Computed values

HSEsol predicts that CuV₂O₆ (copper metavanadate) (#2) (uniaxial strain ∥ [001]: -0.5%) has a magnetic moment per atom of 0.1 μB/atom.